With optB86b-vdW on r2SCAN geometries, we obtain for solute Os atoms in Zr (P6_3/mmc, #194) (remark: the same calculation in r2SCAN missed its lab check on differences between solutes) an equilibrium activation energy of diffusion by vacancies, from its most stable site of 2.94 eV.

With rev-vdW-DF2//r2SCAN+rVV10, we obtain for the etch step (*Ge)3Ge(NH2) + HCl(g) → (*Ge)2GeCl(NH2) + *GeH (HCl breaking the Ge-Ge back bond) on Ge(111) capped by a monolayer of H, one on each topmost Ge (1.25 nm² surface cell) (remark: not checked against measurements; a proton is already shared or passed in the adsorbed state) an adsorption energy before reaction (negative if bound) of -0.67 eV.

With optB88-vdW on rev-vdW-DF2 geometries, we obtain for an ordered monolayer of the phosphonic acid C8H19O3P (R-PO(OH)2 → RPO3H* + H*, R = octyl, H* on a surface anion) on clean GaN(10-10) surface (4.06 molecules/nm², 2 per cell) (remark: not checked against measurements; protons moved, so the layer isn't quite the equation's product) a reaction energy per molecule (from the uncoated surface and the gas, negative if favourable) of -5.29 eV.

With r2SCAN+rVV10, we obtain for Rh/Hf(0001) (single adatom, B step, triangular microfacet) (remark: this method missed its lab check on barriers; the program warned about an electronic state; the slab's magnetism may be an artefact) a hopping barrier on the upper terrace of 0.258 eV, a barrier for descending the step by a hop, from its upper edge of 1.691 eV, a Ehrlich-Schwoebel barrier by a hop (descent saddle less terrace saddle) of 1.273 eV, a barrier for descending the step by exchange, from its upper edge of 0.601 eV and a Ehrlich-Schwoebel barrier by exchange (descent saddle less terrace saddle) of 0.183 eV.